Simulation summary

Compound	System	Method	Remark	Result
acid dissociation C5H8NO4⁻ ⇌ C5H7NO4²⁻ + H⁺ in aqueous solution	ligand, in any protonation state: L-glutamate	ωB97M-V/SMD//B3LYP-D4 with 12 explicit outer waters	the method's mean absolute error on like measurements is 1.1 log units	pKa at 25 °C 9.7; standard Gibbs energy of reaction at 25 °C 55.2 kJ/mol
acid dissociation [Sn(C2H3N3)(H2O)3]²⁺ ⇌ [Sn(C2H3N3)(OH)(H2O)2]⁺ + H⁺ in water	ligand, in any protonation state: 1,2,4-triazole	ωB97M-V/SMD//B3LYP-D4 with no outer waters and a literature proton hydration energy	this method missed its lab check; the method's mean absolute error on like measurements is 4.1 log units	pKa at 25 °C -0.9; standard Gibbs energy of reaction at 25 °C -5.0 kJ/mol
the aqueous equilibrium [Ni(C2H3N3)(H2O)5]²⁺ ⇌ [Ni(C2H2N3)(H2O)5]⁺ + H⁺	ligand, in any protonation state: 1,2,4-triazole	ωB97M-V/C-PCM//B3LYP-D4 with no outer waters and a literature proton hydration energy	the same calculation in ωB97M-V/SMD missed its lab check	pKa at 25 °C 3.6
[Ge(H3SiO4)(OH)4]⁻ = [Ge(H2SiO4)(OH)4]²⁻ + H⁺ (aqueous)	ligand, in any protonation state: silicate	r²SCAN-D4/SMD//B3LYP-D4 with 12 explicit outer waters	the same calculation in ωB97M-V/SMD missed its lab check; the method's mean absolute error on like measurements is 2.6 log units	pKa at 25 °C 8.1
solution-phase equilibrium [Mg(HO2)(H2O)5]⁺ ⇄ [Mg(HO2)(OH)(H2O)4] + H⁺ (solvent: water)	ligand, in any protonation state: peroxide	r²SCAN-D4/SMD//B3LYP-D4 with 12 explicit outer waters	the same calculation in ωB97M-V/SMD missed its lab check; the method's mean absolute error on like measurements is 2.6 log units	pKa at 25 °C 8.4
[NbO(O2)(OH)2(H2O)2]⁻ = [NbO(O2)(OH)3(H2O)]²⁻ + H⁺ (aqueous)	ligand, in any protonation state: peroxide	ωB97M-V/SMD//B3LYP-D4 with no outer waters and a literature proton hydration energy	this method missed its lab check; the method's mean absolute error on like measurements is 4.1 log units	pKa at 25 °C 10.9; standard Gibbs energy of reaction at 25 °C 62.4 kJ/mol
acid dissociation equilibrium HNCS ⇌ H⁺ + NCS⁻ in aqueous solution	ligand, in any protonation state: thiocyanate	PBE0-D3(BJ)/SMD//B3LYP-D4 with no outer waters and a literature proton hydration energy	the same calculation in ωB97M-V/SMD missed its lab check; the method's mean absolute error on like measurements is 3.8 log units	pKa at 25 °C 2.8
aqueous-phase deprotonation reaction C4H8NO4⁺ → C4H7NO4 + H⁺	ligand, in any protonation state: L-aspartate	LC-ωPBE-D3(BJ)/SMD//B3LYP-D4 with no outer waters and a literature proton hydration energy	the same calculation in ωB97M-V/SMD missed its lab check; the method's mean absolute error on like measurements is 3.8 log units	pKa at 25 °C 1.2
solution-phase equilibrium [WO2(OH)(H2O)3]⁺ ⇄ [WO2(OH)2(H2O)2] + H⁺ (solvent: water)	-	PBE0-D3(BJ)/SMD//B3LYP-D4 with no outer waters and a literature proton hydration energy	the same calculation in ωB97M-V/SMD missed its lab check; the method's mean absolute error on like measurements is 4.1 log units	pKa at 25 °C -4.9
acid dissociation [Cu(C2H8N2)(H2O)3]²⁺ ⇌ [Cu(C2H8N2)(OH)(H2O)2]⁺ + H⁺ in water	ligand, in any protonation state: ethylenediamine	r²SCAN-D4/SMD//B3LYP-D4 with 12 explicit outer waters	the same calculation in ωB97M-V/SMD missed its lab check; the method's mean absolute error on like measurements is 2.6 log units	pKa at 25 °C 5.2
reaction [PtCl2(OH)2(H2O)2](aq) ⇌ [PtCl2(OH)3(H2O)]⁻(aq) + H⁺(aq)	-	ωB97M-V/SMD//B3LYP-D4 with no outer waters and a literature proton hydration energy	this method missed its lab check; the method's mean absolute error on like measurements is 4.1 log units	pKa at 25 °C 1.3; standard Gibbs energy of reaction at 25 °C 7.6 kJ/mol
solution-phase equilibrium [Mo(OH)3(H2O)3]⁺ ⇄ [Mo(OH)4(H2O)2] + H⁺ (solvent: water)	-	LC-ωPBE-D3(BJ)/SMD//B3LYP-D4 with no outer waters and a literature proton hydration energy	the same calculation in ωB97M-V/SMD missed its lab check; the method's mean absolute error on like measurements is 4.1 log units	pKa at 25 °C 4.7